formula & space group & functional & average distance d_avg from Sn to the 10 nearest atoms [Å] \\
\hline
AuAg2InSn & Fmm2 & r2SCAN & 3.219 \\